Formula & Symmetry & System & Theory & Remark & a$_{iso}$(¹¹B) [MHz] & ¹¹B anisotropic hyperfine constant b (A∥ = a + 2b) [MHz] \\
\hline
c-BN & - & C–C defect pair (C$_{\mathrm{B}}$–C$_{\mathrm{N}}$), charge +1, spin 1/2, about Cs symmetry, nucleus: B with 3 N at 1.53 to 1.54 Å and 1 C at 1.72 Å, 1.72 Å from the atom with the most spin & r²SCAN on HSE06 geometries & in a test radical the isotropic part was over 25% off the all-electron value & 4.16 & 8.87 \\
HfSiO4 & I41/amd & B on Si's site next to P on Si's site, charge -1, spin 1/2, about C1 symmetry, nucleus: B with 4 O at 1.50 to 1.51 Å, part of the defect, 3.79 Å from the atom with the most spin & HSE06 & this charge is never the stable one; in a test radical the isotropic part was over 25% off the all-electron value & -0.06 & 0.30 \\